Computed values

crystal & symmetry & theory & result \\
\hline
C16H30NiO6 & P-1 & r2SCAN+rVV10 shifted to the HSE06 gap & long-wavelength limit of the optical refractive index n∞ 1.64; ion-clamped dielectric constant 2.70; optical constant n at 589 nm 1.67; static electronic birefringence 0.195; Δn at 589 nm 0.229; νd 30 \\
SnAl2Te & I-42d & r2SCAN+rVV10 shifted to the HSE06 gap & long-wavelength limit of the optical refractive index n∞ 3.30; ion-clamped dielectric constant 10.9; optical constant n at 589 nm 4.30; static electronic birefringence 0.032; Δn at 589 nm 0.196; direct-transition absorption onset at α = 1 × 10⁴ cm⁻¹ 1.97 eV \\